SrCl₂ (space group Pnnm, orthorhombic) by PBEsol (remark: without LO-TO splitting) → highest-frequency Γ mode without LO–TO splitting 230 cm^-1